Calculations on TlNbH2Cl8 (space group P-1) with r2SCAN+rVV10 yield a CBM effective mass of 3.30 m_0.
Calculations on C6H4F3N (space group P2_12_12_1) with r2SCAN+rVV10 yield a CBM effective mass of 2.80 m_0.